Calculated properties

YPt2Sn (P21/m) was studied in DFT-r2SCAN, where its states at the Fermi level per eV per atom of its element (Y 4d) equals 0.40, its states at the Fermi level per eV per atom of its element (Pt 5d) equals 0.17, its states at the Fermi level per eV per atom of its element (Sn 5s) equals 0.050 and its states at the Fermi level per eV per atom of its element (Sn 5p) equals 0.40.

rhombohedral Hf2CrCo3 (R-3m) was studied in DFT-r2SCAN, where its states at the Fermi level per eV per atom of its element (Hf 5d) equals 0.61, its states at the Fermi level per eV per atom of its element (Cr 3d) equals 1.01 and its states at the Fermi level per eV per atom of its element (Co 3d) equals 0.67.

orthorhombic Mn3Fe13 (Amm2) was studied in DFT-r2SCAN, where its states at the Fermi level per eV per atom of its element (Mn 3d) equals 0.60 and its states at the Fermi level per eV per atom of its element (Fe 3d) equals 0.62.

monoclinic MgMn10N8 (C2/m) was studied in DFT-r2SCAN, where its states at the Fermi level per eV per atom of its element (Mn 3d) equals 0.46 and its states at the Fermi level per eV per atom of its element (N 2p) equals 0.15.

monoclinic In4Sn2Bi5 (C2/m) was studied in r2SCAN+rVV10, where its states at the Fermi level per eV per atom of its element (In 5s) equals 0.11, its states at the Fermi level per eV per atom of its element (In 5p) equals 0.22, its states at the Fermi level per eV per atom of its element (Sn 5s) equals 0.080, its states at the Fermi level per eV per atom of its element (Sn 5p) equals 0.28, its states at the Fermi level per eV per atom of its element (Bi 6s) equals 0.037 and its states at the Fermi level per eV per atom of its element (Bi 6p) equals 0.42.

cubic Yb2ZnSe4 (Fd-3m) was studied in r2SCAN+rVV10, where its states at the Fermi level per eV per atom of its element (Yb 5d) equals 0.029, its states at the Fermi level per eV per atom of its element (Yb 4f) equals 1.00, its states at the Fermi level per eV per atom of its element (Zn 3d) equals 0.005 and its states at the Fermi level per eV per atom of its element (Se 4p) equals 0.14.

Within DFT-r2SCAN, orthorhombic RhCu2Zn4 (Cmmm) is found to have a states at the Fermi level per eV per atom of its element (Rh 4d) of 0.51, a states at the Fermi level per eV per atom of its element (Cu 3d) of 0.090 and a states at the Fermi level per eV per atom of its element (Zn 3d) of 0.010.

BaCo2Ge2 (Fddd) was studied in DFT-r2SCAN, where its states at the Fermi level per eV per atom of its element (Ba 5d) equals 0.29, its states at the Fermi level per eV per atom of its element (Co 3d) equals 0.66, its states at the Fermi level per eV per atom of its element (Ge 4s) equals 0.034 and its states at the Fermi level per eV per atom of its element (Ge 4p) equals 0.23.

Within DFT-r2SCAN, Ti4NbC4 (I4/m) is found to have a states at the Fermi level per eV per atom of its element (Ti 3d) of 0.54, a states at the Fermi level per eV per atom of its element (Nb 4d) of 1.06 and a states at the Fermi level per eV per atom of its element (C 2p) of 0.11.

orthorhombic Ag5ZnAl2 (Pbam) was studied in DFT-r2SCAN, where its states at the Fermi level per eV per atom of its element (Ag 4d) equals 0.039, its states at the Fermi level per eV per atom of its element (Zn 3d) equals 0.005 and its states at the Fermi level per eV per atom of its element (Al 3p) equals 0.38.

La5Sn3Br (P63/mcm) was studied in DFT-r2SCAN, where its states at the Fermi level per eV per atom of its element (La 5d) equals 0.60, its states at the Fermi level per eV per atom of its element (La 4f) equals 0.052, its states at the Fermi level per eV per atom of its element (Sn 5s) equals 0.003, its states at the Fermi level per eV per atom of its element (Sn 5p) equals 0.10 and its states at the Fermi level per eV per atom of its element (Br 4p) equals 0.015.

Within DFT-r2SCAN, tetragonal La2MgIr2 (P4/mbm) is found to have a states at the Fermi level per eV per atom of its element (La 5d) of 0.14, a states at the Fermi level per eV per atom of its element (La 4f) of 0.014 and a states at the Fermi level per eV per atom of its element (Ir 5d) of 0.11.

MgTi2Ni3 (P4/mmm) was studied in DFT-r2SCAN, where its states at the Fermi level per eV per atom of its element (Ti 3d) equals 1.10 and its states at the Fermi level per eV per atom of its element (Ni 3d) equals 0.50.

Within DFT-r2SCAN, tetragonal CaAu6Zn (P4/mmm) is found to have a states at the Fermi level per eV per atom of its element (Ca 3d) of 0.33, a states at the Fermi level per eV per atom of its element (Au 5d) of 0.064 and a states at the Fermi level per eV per atom of its element (Zn 3d) of 0.006.

Within DFT-r2SCAN, orthorhombic LaZn2GaGe (Imm2) is found to have a states at the Fermi level per eV per atom of its element (Ge 4p) of 0.19.

orthorhombic BaRh5P3 (Cmcm) was studied in DFT-r2SCAN, where its states at the Fermi level per eV per atom of its element (Ba 5d) equals 0.14, its states at the Fermi level per eV per atom of its element (Rh 4d) equals 0.43 and its states at the Fermi level per eV per atom of its element (P 3p) equals 0.19.

tetragonal Ti2AuGa2 (P4/mbm) was studied in DFT-r2SCAN, where its states at the Fermi level per eV per atom of its element (Ti 3d) equals 0.79, its states at the Fermi level per eV per atom of its element (Au 5d) equals 0.092, its states at the Fermi level per eV per atom of its element (Ga 4s) equals 0.009 and its states at the Fermi level per eV per atom of its element (Ga 4p) equals 0.11.

Within DFT-r2SCAN, tetragonal La3Ru2Pd (P4/mmm) is found to have a states at the Fermi level per eV per atom of its element (La 5d) of 0.25, a states at the Fermi level per eV per atom of its element (La 4f) of 0.039, a states at the Fermi level per eV per atom of its element (Ru 4d) of 0.48 and a states at the Fermi level per eV per atom of its element (Pd 4d) of 0.10.

Within DFT-r2SCAN, tetragonal Mg2Ir2Ga (P4/mbm) is found to have a states at the Fermi level per eV per atom of its element (Ir 5d) of 0.18, a states at the Fermi level per eV per atom of its element (Ga 4s) of 0.003 and a states at the Fermi level per eV per atom of its element (Ga 4p) of 0.17.

Within DFT-r2SCAN, monoclinic ordered Ti2Ga0.5Al0.5 (C2/m) is found to have a states at the Fermi level per eV per atom of its element (Ti 3d) of 0.58, a states at the Fermi level per eV per atom of its element (Ga 4s) of 0.014, a states at the Fermi level per eV per atom of its element (Ga 4p) of 0.15 and a states at the Fermi level per eV per atom of its element (Al 3p) of 0.17.

Within DFT-r2SCAN, La4MgPt (F-43m) is found to have a states at the Fermi level per eV per atom of its element (La 5d) of 1.10, a states at the Fermi level per eV per atom of its element (La 4f) of 0.11 and a states at the Fermi level per eV per atom of its element (Pt 5d) of 0.17.

Within DFT-r2SCAN, tetragonal Y3FePt12 (P4/mmm) is found to have a states at the Fermi level per eV per atom of its element (Y 4d) of 0.22, a states at the Fermi level per eV per atom of its element (Fe 3d) of 0.32 and a states at the Fermi level per eV per atom of its element (Pt 5d) of 0.67.

Within r2SCAN+rVV10, Y4BiTe3 (Cmmm) is found to have a states at the Fermi level per eV per atom of its element (Y 4d) of 0.87, a states at the Fermi level per eV per atom of its element (Bi 6s) of 0.004, a states at the Fermi level per eV per atom of its element (Bi 6p) of 0.12, a states at the Fermi level per eV per atom of its element (Te 5s) of 0.008 and a states at the Fermi level per eV per atom of its element (Te 5p) of 0.073.

tetragonal V5MoRu4 (P4/mmm) was studied in DFT-r2SCAN, where its states at the Fermi level per eV per atom of its element (V 3d) equals 1.20, its states at the Fermi level per eV per atom of its element (Mo 4d) equals 0.24 and its states at the Fermi level per eV per atom of its element (Ru 4d) equals 0.53.

Within DFT-r2SCAN, cubic Ba4Sc3UO12 (Im-3m) is found to have a states at the Fermi level per eV per atom of its element (Ba 5d) of 0.084, a states at the Fermi level per eV per atom of its element (Sc 3d) of 0.080, a states at the Fermi level per eV per atom of its element (U 6d) of 0.013, a states at the Fermi level per eV per atom of its element (U 5f) of 0.14 and a states at the Fermi level per eV per atom of its element (O 2p) of 1.03.

tetragonal Sr2MnNi3As4 (P-4m2) was studied in DFT-r2SCAN, where its states at the Fermi level per eV per atom of its element (Sr 4d) equals 0.15, its states at the Fermi level per eV per atom of its element (Mn 3d) equals 0.25, its states at the Fermi level per eV per atom of its element (Ni 3d) equals 0.53, its states at the Fermi level per eV per atom of its element (As 4s) equals 0.026 and its states at the Fermi level per eV per atom of its element (As 4p) equals 0.25.

orthorhombic V3NiRu2 (Cmmm) was studied in DFT-r2SCAN, where its states at the Fermi level per eV per atom of its element (V 3d) equals 0.99, its states at the Fermi level per eV per atom of its element (Ni 3d) equals 0.45 and its states at the Fermi level per eV per atom of its element (Ru 4d) equals 0.35.

tetragonal Sr8Pd5Pt (I-4) was studied in DFT-r2SCAN, where its states at the Fermi level per eV per atom of its element (Sr 4d) equals 0.38, its states at the Fermi level per eV per atom of its element (Pd 4d) equals 0.054 and its states at the Fermi level per eV per atom of its element (Pt 5d) equals 0.071.

Within DFT-r2SCAN, orthorhombic CoRh2Ir (Pmmm) is found to have a states at the Fermi level per eV per atom of its element (Co 3d) of 1.34, a states at the Fermi level per eV per atom of its element (Rh 4d) of 0.94 and a states at the Fermi level per eV per atom of its element (Ir 5d) of 1.13.

Within DFT-r2SCAN, Ti5ZnAl3 (P63/mcm) is found to have a states at the Fermi level per eV per atom of its element (Ti 3d) of 0.90, a states at the Fermi level per eV per atom of its element (Zn 3d) of 0.008 and a states at the Fermi level per eV per atom of its element (Al 3p) of 0.14.

Within DFT-r2SCAN, orthorhombic BiSc2WO8 (Cmmm) is found to have a states at the Fermi level per eV per atom of its element (Bi 6s) of 0.35, a states at the Fermi level per eV per atom of its element (Bi 6p) of 0.018, a states at the Fermi level per eV per atom of its element (Sc 3d) of 0.038, a states at the Fermi level per eV per atom of its element (W 5d) of 0.18 and a states at the Fermi level per eV per atom of its element (O 2p) of 0.12.

Ba8In2P (C2/m) was studied in DFT-r2SCAN, where its states at the Fermi level per eV per atom of its element (Ba 5d) equals 0.24, its states at the Fermi level per eV per atom of its element (In 5s) equals 0.012, its states at the Fermi level per eV per atom of its element (In 5p) equals 0.39 and its states at the Fermi level per eV per atom of its element (P 3p) equals 0.032.